Calculated properties

| compound | space group | theory | result |
|---|---|---|---|
| ZrV$_4$Mn$_5$ | P4/mmm | r2SCAN meta-GGA | mean Bader atomic volume of zirconium 17.0 Å^3; mean Bader atomic volume of vanadium 12.0 Å^3; mean Bader atomic volume of manganese 15.9 Å^3 |
| Hf$_3$Rh | P4/mmm | r2SCAN meta-GGA | mean Bader atomic volume of hafnium 18.4 Å^3; mean Bader atomic volume of rhodium 22.2 Å^3 |
| PaPuS$_3$ | Pnma | r2SCAN meta-GGA | mean Bader atomic volume of protactinium 20.4 Å^3; mean Bader atomic volume of plutonium 20.3 Å^3; mean Bader atomic volume of sulfur 23.9 Å^3 |
| C$_{23}$H$_{24}$Cl$_2$CoN$_5$O$_2$P | P1 | r²SCAN+rVV10 | mean Bader atomic volume of chlorine 33.2 Å^3 |
| Cs₂Sc₂USe₆ | C2/m | r²SCAN+rVV10 | mean Bader atomic volume of cesium 37.7 Å^3; mean Bader atomic volume of scandium 10.9 Å^3; mean Bader atomic volume of uranium 20.6 Å^3; mean Bader atomic volume of selenium 36.6 Å^3 |
| Rb$_2$LaNb$_2$O$_7$Cl | P4/mmm | r2SCAN meta-GGA | mean Bader atomic volume of rubidium 27.1 Å^3; mean Bader atomic volume of lanthanum 17.3 Å^3; mean Bader atomic volume of niobium 9.3 Å^3; mean Bader atomic volume of oxygen 14.9 Å^3; mean Bader atomic volume of chlorine 33.4 Å^3 |
| C$_{17}$H$_{18}$BrO$_2$P | P-1 | r²SCAN+rVV10 | mean Bader atomic volume of carbon 11.0 Å^3; mean Bader atomic volume of hydrogen 6.2 Å^3; mean Bader atomic volume of phosphorus 5.0 Å^3; mean Bader atomic volume of oxygen 16.9 Å^3; mean Bader atomic volume of bromine 34.9 Å^3 |
| LaCu$_2$AlSi | P4/nmm | r2SCAN meta-GGA | mean Bader atomic volume of lanthanum 21.1 Å^3; mean Bader atomic volume of copper 18.4 Å^3; mean Bader atomic volume of aluminum 12.6 Å^3; mean Bader atomic volume of silicon 18.5 Å^3 |
| Th$_2$AsI$_2$ | P-3m1 | r²SCAN+rVV10 | mean Bader atomic volume of thorium 25.0 Å^3; mean Bader atomic volume of arsenic 29.3 Å^3; mean Bader atomic volume of iodine 45.1 Å^3 |
| Ni5GeO4(BO3)2 | Pmc21 | r²SCAN+U | mean Bader atomic volume of nickel 8.6 Å^3; mean Bader atomic volume of germanium 6.6 Å^3; mean Bader atomic volume of boron 1.6 Å^3; mean Bader atomic volume of oxygen 11.4 Å^3 |
| ScZr14Ta | Amm2 | r2SCAN meta-GGA | mean Bader atomic volume of scandium 13.5 Å^3; mean Bader atomic volume of zirconium 23.1 Å^3; mean Bader atomic volume of tantalum 33.1 Å^3 |
| ScFe$_2$Pd$_9$ | P4/mmm | r2SCAN meta-GGA | mean Bader atomic volume of scandium 9.8 Å^3; mean Bader atomic volume of iron 10.9 Å^3; mean Bader atomic volume of palladium 16.3 Å^3 |
| AgCrOF$_4$ | P-1 | r²SCAN+U | mean Bader atomic volume of silver 16.1 Å^3; mean Bader atomic volume of chromium 6.6 Å^3; mean Bader atomic volume of oxygen 13.3 Å^3; mean Bader atomic volume of fluorine 13.4 Å^3 |
| Fe(SO$_4$)$_2$ | R3 | r²SCAN+U | mean Bader atomic volume of iron 7.5 Å^3; mean Bader atomic volume of sulfur 3.5 Å^3; mean Bader atomic volume of oxygen 16.0 Å^3 |
| Ca$_3$Au$_2$Sn | P4/mmm | r2SCAN meta-GGA | mean Bader atomic volume of calcium 14.2 Å^3; mean Bader atomic volume of gold 33.8 Å^3; mean Bader atomic volume of tin 39.5 Å^3 |
| Ca$_3$PtAl$_3$Si$_2$ | P-62m | r2SCAN meta-GGA | mean Bader atomic volume of calcium 13.2 Å^3; mean Bader atomic volume of platinum 38.1 Å^3; mean Bader atomic volume of aluminum 11.7 Å^3; mean Bader atomic volume of silicon 33.1 Å^3 |
| Y$_5$Os$_4$Ge$_{10}$ | P4/mbm | r2SCAN meta-GGA | mean Bader atomic volume of yttrium 15.3 Å^3; mean Bader atomic volume of osmium 22.8 Å^3; mean Bader atomic volume of germanium 19.9 Å^3 |
| Sc$_4$Fe$_3$Al$_{16}$ | P4/mmm | r2SCAN meta-GGA | mean Bader atomic volume of scandium 11.7 Å^3; mean Bader atomic volume of iron 29.2 Å^3; mean Bader atomic volume of aluminum 15.3 Å^3 |
| Mg$_7$In$_3$ | C2/m | r2SCAN meta-GGA | mean Bader atomic volume of magnesium 10.4 Å^3; mean Bader atomic volume of indium 50.2 Å^3 |
| senarmontite (Sb$_2$O$_3$) | - | r²SCAN+rVV10 | mean Bader atomic volume of antimony 21.7 Å^3; mean Bader atomic volume of oxygen 14.0 Å^3 |
| TlGdMnSe3 | Cmcm | r²SCAN+rVV10 | mean Bader atomic volume of thallium 30.5 Å^3; mean Bader atomic volume of gadolinium 17.3 Å^3; mean Bader atomic volume of manganese 13.8 Å^3; mean Bader atomic volume of selenium 34.0 Å^3 |
| ZnMnAl$_4$Se$_8$ | P-4 | r²SCAN+rVV10 | mean Bader atomic volume of zinc 14.7 Å^3; mean Bader atomic volume of manganese 15.0 Å^3; mean Bader atomic volume of aluminum 6.3 Å^3; mean Bader atomic volume of selenium 35.5 Å^3 |
| K$_2$Pd$_2$NpS$_4$ | C2/m | r2SCAN meta-GGA | mean Bader atomic volume of potassium 21.3 Å^3; mean Bader atomic volume of palladium 18.4 Å^3; mean Bader atomic volume of neptunium 19.0 Å^3; mean Bader atomic volume of sulfur 28.2 Å^3 |
| Mg7Zn3 | P63mc | r2SCAN meta-GGA | mean Bader atomic volume of magnesium 11.7 Å^3; mean Bader atomic volume of zinc 39.9 Å^3 |